a-CaMgSi2O6, one Ar atom; r²SCAN+rVV10 (remark: not checked against measurements; a learned potential made the glass; in some cells a lower path may be missing, or the top is approximate, as no saddle converged); median permeation barrier over 5 cells (highest point on the lowest-barrier path through the glass, relative to the free gas) 2.41 eV; zero-point-corrected permeation barrier (maximum along the most favorable pathway through the glass, referenced to the isolated gas-phase species, median of 5 simulation cells) 2.44 eV; 5-cell median of the bottleneck energy on the easiest diffusion path through the glass, relative to the most stable site 2.60 eV; ZPE-corrected Ea for diffusion (energy maximum on the lowest-barrier route through the amorphous solid, relative to the deepest site, median of 5 cells) 2.62 eV
amorphous Sc2O3, one Ar atom, at one cell's bottleneck, centred 2.05 Å from the nearest atom of the undisturbed glass, closest contact Ar to O 2.46 Å; r²SCAN+rVV10 (remark: not checked against measurements; a learned potential made the glass; bonds of the glass change; the gas only turns or shifts at the saddle; a lower path may be missing); overall permeation barrier along the optimal minimum-energy path (MEP) through the glass, referenced to the isolated gas species 4.59 eV; activation energy for diffusion, from the most stable site to the top of the easiest path through the glass 2.49 eV; permeation-barrier zero-point correction ΔE_ZPE 0.03 eV
amorphous La2Si2O7, one Ar atom, at one cell's bottleneck, in a ring of 4 La, 1 Si and 5 O atoms, centred 1.68 Å from the nearest atom of the undisturbed glass, closest contact Ar to O 2.60 Å; PBE0-D3(BJ) on r²SCAN+rVV10 geometries (remark: not checked against measurements; a learned potential made the glass; bonds of the glass change; one of the path's saddles is unconfirmed, so the barrier may be too low); overall permeation barrier along the optimal minimum-energy path (MEP) through the glass, referenced to the isolated gas species 2.18 eV; activation energy for diffusion, from the most stable site to the top of the easiest path through the glass 1.70 eV
amorphous SiO2 with one OH group to six Si (modelled as Si36O75H6), one Cl2 molecule, at one cell's bottleneck, in a ring of 8 Si and 8 O atoms, centred 0.69 Å from the nearest atom of the undisturbed glass, closest contact Cl to H 2.17 Å; r²SCAN+rVV10 (remark: not checked against measurements; the glass is a bond-switching model; a lower path may be missing); overall permeation barrier along the optimal minimum-energy path (MEP) through the glass, referenced to the isolated gas species 2.18 eV; activation energy for diffusion, from the most stable site to the top of the easiest path through the glass 2.75 eV; permeation-barrier zero-point correction ΔE_ZPE 0.05 eV